Simulation summary

At the HSE level, the (11-20) facet of Ag<sub>3</sub>Cu<sub>2</sub>Al<sub>3</sub> (P3m1, #156) (4.3 Å thin film) (remark: doubtful) shows a density of states within about 0.2 eV of the Fermi energy of 0.312 states/eV per atom.
At the r2SCAN+rVV10 level, a neutral Zr vacancy (site 1 of 2) in Zr2TiNb3N6 (P3m1) (48-atom cell) shows a density of states within about 0.4 eV of the Fermi energy of 0.358 states/eV per atom.
According to vdW-DF-cx, the point defect Ni<sub>Cu</sub> in La<sub>4</sub>CuZn (P4/mmm, #123) (1/4 substitution) (remark: doubtful: it includes the strain energy of another functional's geometry) has an energy of substitution of 0.0 eV.
According to PET-OMAD-S+D3(BJ) (machine-learned potential), InAlSe3 (R3m) has a bulk modulus K of 47 GPa.
According to GGA-PBEsol, the neutral point defect Mo<sub>W</sub> in ordered W<sub>0.125</sub>Mo<sub>0.875</sub> (P4/mmm, #123) (simulation box of 32 atoms) has a density of states within about 0.4 eV of the Fermi energy of 0.663 states/eV per atom.
At the r²SCAN level, the (110) facet of Ti<sub>8</sub>N<sub>3</sub>O<sub>2</sub> (C2/m, #12) (10.1 Å thin film) (remark: doubtful: it includes the strain energy of another functional's geometry) shows a surface energy per unit area of 2.1 J m-2.
At the HSE level, the (10-11) facet of Cu<sub>2</sub>SnP<sub>2</sub> (P-3m1, #164) (5.9 Å thin film) shows a density of states within about 0.2 eV of the Fermi energy of 0.426 states/eV per atom.
At the BEEF-vdW level, GeSiC (Cm, #8) shows a density of states within about 0.4 eV of the Fermi energy of 0.107 states/eV per atom.
At the HSE level, the (11-20) facet of ordered Cs<sub>0.5</sub>K<sub>0.5</sub>CdSb (P-3m1, #164) (7.2 Å thin film) shows an E<sub>vac</sub> − E<sub>CBM</sub> of 3.0 eV.
At the r²SCAN level, the (001) facet of pyrite-type RhO<sub>2</sub> (14.4 Å thin film) shows a mean nearest-neighbor separation of 1.950 Å, a film thickness (nucleus to nucleus) of 13.47 Å and a shortest nearest-neighbor distance of 1.879 Å.
At the DFT-LDA level, the (110) facet of Mg<sub>4</sub>Sc<sub>3</sub>Ag (P4/mmm, #123) (4.9 Å thin film) shows a density of states within about 0.2 eV of the Fermi energy of 1.347 states/eV per atom.
According to GAM, the (11-20) facet of ordered Ba<sub>0.5</sub>Ca<sub>0.5</sub>AgZn (P-3m1, #164) (7.0 Å thin film) (remark: doubtful: it includes the strain energy of another functional's geometry) has a surface energy per unit area of 0.5 J m-2.
According to HSE, the (010) surface of Ag2CuAl4 (Imm2) (7.7 Å film) (remark: doubtful: the cells may differ in a second way, such as a distortion that only some of them made, so their differences needn't come from the stated change) has a work function Φ of 4.4 eV.
At the HSE level, the neutral point defect V<sub>Ta</sub> in TaRh<sub>2</sub> (P6<sub>3</sub>/mmc, #194) (simulation box of 36 atoms) shows a density of states within about 0.4 eV of the Fermi energy of 0.412 states/eV per atom.
At the PBEsol+DMFT level, Ti<sub>5</sub>Se<sub>4</sub> (I4/m, #87) shows a maximum dynamically screened moment of a d shell in the paramagnetic state of 0.224 μ_B and a largest equal-time local magnetic moment of any d shell of 1.650 μ_B.
As measured, undoped MgTiO3 (R-3) has a band gap of 3.7 eV (298 K). According to r²SCAN, the point defect Pd<sub>Ti</sub> in LiNbO3-type MgTiO<sub>3</sub> (1/8 substitution) has a calculated max. energy gap near E<sub>F</sub> of 2.067 eV and a calculated energy separation between the highest filled and lowest empty states of 2.067 eV.
At the HISS level, a (11-20) film of Gd2O3 (about 7 Å thick, with Ga for the outermost Gd) shows an E<sub>vac</sub> − E<sub>CBM</sub> of 4.2 eV.
According to r2SCAN-L, the point defect Re<sub>Mo</sub> (site 1 of 2) in δ-MoN (P6<sub>3</sub>mc, #186) (1/16 substitution) has an energy of substitution of 1.5 eV.
At the r²SCAN level, the point defect Cd<sub>In</sub> in Zr<sub>4</sub>InN<sub>2</sub> (Cmcm, #63) (1/4 substitution) shows an a-axis length of 3.416 Å, a cell length b of 11.43 Å, a c lattice constant of 11.85 Å, an average distance from the dopant site to its 6 nearest neighbors of 2.869 Å and a relative change in volume per atom of -0.230 %.
At the GGA-PBEsol level, Zr6Ru2PtSi6 (Immm) shows an atomic volume of 16 Å3/atom.
At the GGA-PBEsol level, Zn substituting for Ni in Ca4Ni (R-3m) (1 in 7) shows an energy of substitution of 0.1 eV.
At the HSE level, V<sub>4</sub>SiSb<sub>2</sub> (C2/c, #15) shows a density of states within about 0.4 eV of the Fermi energy of 0.565 states/eV per atom.
At the r²SCAN level, Ga substituting for Si (site 8 of 8) in Hf3W2Ti3Si8 (Pm) (1 in 16) shows an a-axis length of 6.542 Å, a cell length b of 3.733 Å, a c lattice constant of 10.09 Å, an average distance from the dopant site to its 9 nearest neighbors of 2.653 Å and a relative change in volume per atom of 0.545 %.
At the HSE level, a neutral La-on-Cu antisite (site 1 of 2) in La2Cu3Ga (Fmmm) (36-atom cell) shows a density of states within about 0.4 eV of the Fermi energy of 0.641 states/eV per atom.